Computed values

oxygen interstitial near the heterointerface of an amorphous Al2O3 film on amorphous In3GaZn2O8, 2.5 Å into the amorphous In3GaZn2O8 from interface 2, bonded to 1 Ga + 2 In + 1 Zn at charge +1, bonded to 3 In + 1 Zn at charge -2 by DFT (r2SCAN) (remark: one site in one model; shallow levels aren't counted) → stable charge state at the a-In3GaZn2O8 VBM 0.00 e, equilibrium defect charge in the n-type limit, EF = EC of amorphous In3GaZn2O8 -2 e
Ga on Hf's site near the interface of amorphous HfO2 on amorphous In3GaZn2O8, 1.2 Å into the amorphous HfO2 from interface 2, at a site bonded to 6 O by TASK (remark: one site in one model; shallow levels aren't counted) → stable charge state at the a-In3GaZn2O8 VBM 1 e, equilibrium defect charge in the n-type limit, EF = EC of amorphous In3GaZn2O8 -1 e